DFT results

According to r²SCAN+U, Rb3Mo10O30 in C2/m has a DOS(EF) of 0.013 per eV per atom. According to r2SCAN, Sc5Ge2Sb2 in Cmce has a DOS(EF) of 0.76 per eV per atom. At the r2SCAN level, VRh in P4/mmm shows a DOS(EF) of 1.04 per eV per atom. At the r2SCAN level, PdAu6Zn2 in C2/m shows a DOS(EF) of 0.26 per eV per atom.